Computed values

According to scalar-relativistic PBE0, the magnesium–ruthenium neutral-atom pair in isolation (lowest-lying state found, measured from the free-atom dissociation limit) (remark: not checked against measurements) has an interaction energy ΔE_int at 0.5 Å of 1025.8 eV, an interaction energy ΔE_int at 0.6 Å of 574.1 eV, an interaction energy ΔE_int at 0.7 Å of 346.7 eV, an interaction energy ΔE_int at 0.8 Å of 220.3 eV, an interaction energy ΔE_int at 0.9 Å of 141.7 eV and an interaction energy ΔE_int at 1 Å of 90.79 eV.

According to scalar-relativistic PBE0, the chlorine–tin neutral-atom pair in isolation (lowest-lying state found, measured from the free-atom dissociation limit) (remark: not checked against measurements) has an interaction energy ΔE_int at 2 Å of -2.508 eV and an interaction energy ΔE_int at 2.2 Å of -3.724 eV.

According to scalar-relativistic PBE0, an isolated pair of neutral K and Xe atoms (lowest electronic state found, relative to the separate atoms) (remark: not checked against measurements) has an interaction energy ΔE_int at 0.25 Å of 10508.4 eV, an interaction energy ΔE_int at 0.3 Å of 6865.9 eV, an interaction energy ΔE_int at 0.35 Å of 4634.6 eV, an interaction energy ΔE_int at 0.4 Å of 3262.2 eV, an interaction energy ΔE_int at 0.45 Å of 2381.1 eV and an interaction energy ΔE_int at 0.5 Å of 1789.2 eV.

At the scalar-relativistic PBE0 level, the silicon–zirconium neutral-atom pair in isolation (lowest-lying state found, measured from the free-atom dissociation limit) (remark: not checked against measurements) shows an interaction energy ΔE_int at 1.8 Å of 0.463 eV, an interaction energy ΔE_int at 2 Å of -1.966 eV and an interaction energy ΔE_int at 2.2 Å of -2.676 eV.

At the scalar-relativistic PBE0 level, an isolated pair of neutral Ni and Ba atoms (lowest electronic state found, relative to the separate atoms) (remark: not checked against measurements) shows an interaction energy ΔE_int at 0.7 Å of 707.5 eV, an interaction energy ΔE_int at 0.8 Å of 419.1 eV, an interaction energy ΔE_int at 0.9 Å of 247.8 eV, an interaction energy ΔE_int at 1 Å of 147.9 eV, an interaction energy ΔE_int at 1.1 Å of 89.67 eV and an interaction energy ΔE_int at 1.2 Å of 54.98 eV.

At the scalar-relativistic CCSD(T) level, an isolated pair of neutral Li and Te atoms (lowest electronic state found, relative to the separate atoms) (remark: not checked against measurements) shows an interaction energy ΔE_int at 0.8 Å of 85.11 eV, an interaction energy ΔE_int at 0.9 Å of 54.33 eV, an interaction energy ΔE_int at 1 Å of 35.80 eV, an interaction energy ΔE_int at 1.1 Å of 24.26 eV, an interaction energy ΔE_int at 1.2 Å of 16.67 eV and an interaction energy ΔE_int at 1.3 Å of 11.37 eV.

At the scalar-relativistic ωB97M-V level, the phosphorus–antimony neutral-atom pair in isolation (lowest-lying state found, measured from the free-atom dissociation limit) (remark: not checked against measurements; the basis may hold a barely bound electron too tightly) shows an interaction energy ΔE_int at 0.4 Å of 2634.9 eV.

At the scalar-relativistic PBE0 level, an isolated pair of neutral Zr and La atoms (lowest electronic state found, relative to the separate atoms) (remark: not checked against measurements) shows an interaction energy ΔE_int at 0.8 Å of 627.8 eV, an interaction energy ΔE_int at 0.9 Å of 400.0 eV, an interaction energy ΔE_int at 1 Å of 263.0 eV, an interaction energy ΔE_int at 1.1 Å of 174.4 eV, an interaction energy ΔE_int at 1.2 Å of 115.6 eV and an interaction energy ΔE_int at 1.3 Å of 76.55 eV.

At the scalar-relativistic PBE0 level, an isolated pair of neutral N and Cr atoms (lowest electronic state found, relative to the separate atoms) (remark: not checked against measurements) shows an interaction energy ΔE_int at 0.1 Å of 12036.0 eV, an interaction energy ΔE_int at 0.125 Å of 8405.0 eV, an interaction energy ΔE_int at 0.15 Å of 6142.3 eV, an interaction energy ΔE_int at 0.2 Å of 3540.1 eV, an interaction energy ΔE_int at 0.25 Å of 2191.0 eV and an interaction energy ΔE_int at 0.3 Å of 1441.6 eV.

According to scalar-relativistic LDA, the technetium–tellurium neutral-atom pair in isolation (lowest-lying state found, measured from the free-atom dissociation limit) (remark: not checked against measurements) has an interaction energy ΔE_int at 0.35 Å of 8595.8 eV, an interaction energy ΔE_int at 0.4 Å of 5910.5 eV, an interaction energy ΔE_int at 0.45 Å of 4253.7 eV, an interaction energy ΔE_int at 0.5 Å of 3163.4 eV, an interaction energy ΔE_int at 0.6 Å of 1810.1 eV and an interaction energy ΔE_int at 0.7 Å of 1040.4 eV.

At the scalar-relativistic CCSD(T) level, an isolated pair of neutral Ar and Pd atoms (lowest electronic state found, relative to the separate atoms) (remark: not checked against measurements) shows an interaction energy ΔE_int at 1.3 Å of 30.97 eV, an interaction energy ΔE_int at 1.4 Å of 20.08 eV, an interaction energy ΔE_int at 1.5 Å of 12.84 eV, an interaction energy ΔE_int at 1.6 Å of 8.044 eV, an interaction energy ΔE_int at 1.8 Å of 2.906 eV and an interaction energy ΔE_int at 2 Å of 0.870 eV.

At the scalar-relativistic LDA level, an isolated pair of neutral W and Re atoms (lowest electronic state found, relative to the separate atoms) (remark: not checked against measurements) shows an interaction energy ΔE_int at 0.45 Å of 7311.9 eV, an interaction energy ΔE_int at 0.5 Å of 5136.3 eV, an interaction energy ΔE_int at 0.6 Å of 2589.4 eV, an interaction energy ΔE_int at 0.7 Å of 1394.8 eV, an interaction energy ΔE_int at 0.8 Å of 785.2 eV and an interaction energy ΔE_int at 0.9 Å of 452.5 eV.

According to scalar-relativistic r²SCAN, the argon–zirconium neutral-atom pair in isolation (lowest-lying state found, measured from the free-atom dissociation limit) (remark: not checked against measurements; r2SCAN's free Zr atom has a configuration that isn't the lowest in CCSD(T)) has an interaction energy ΔE_int at 1.6 Å of 14.07 eV, an interaction energy ΔE_int at 1.8 Å of 6.647 eV, an interaction energy ΔE_int at 2 Å of 3.103 eV, an interaction energy ΔE_int at 2.2 Å of 1.365 eV, an interaction energy ΔE_int at 2.4 Å of 0.556 eV and an interaction energy ΔE_int at 2.6 Å of 0.209 eV.

According to scalar-relativistic r²SCAN, the zirconium–tin neutral-atom pair in isolation (lowest-lying state found, measured from the free-atom dissociation limit) (remark: not checked against measurements) has an interaction energy ΔE_int at 0.3 Å of 11659.6 eV, an interaction energy ΔE_int at 0.35 Å of 8009.2 eV, an interaction energy ΔE_int at 0.4 Å of 5510.5 eV, an interaction energy ΔE_int at 0.45 Å of 3919.5 eV, an interaction energy ΔE_int at 0.5 Å of 2890.1 eV and an interaction energy ΔE_int at 0.6 Å of 1672.0 eV.

According to scalar-relativistic ωB97M-V, the vanadium–tungsten neutral-atom pair in isolation (lowest-lying state found, measured from the free-atom dissociation limit) (remark: not checked against measurements; lacks spin-orbit coupling, which matters here) has an interaction energy ΔE_int at 1.6 Å of 1.417 eV, an interaction energy ΔE_int at 1.8 Å of -1.273 eV and an interaction energy ΔE_int at 2 Å of -1.770 eV.

According to scalar-relativistic Hartree-Fock, the sulfur–tantalum neutral-atom pair in isolation (lowest-lying state found, measured from the free-atom dissociation limit) (remark: not checked against measurements; lacks spin-orbit coupling, which matters here) has an interaction energy ΔE_int at 1.5 Å of 12.72 eV, an interaction energy ΔE_int at 1.6 Å of 6.552 eV, an interaction energy ΔE_int at 1.8 Å of -0.213 eV and an interaction energy ΔE_int at 2 Å of -2.760 eV.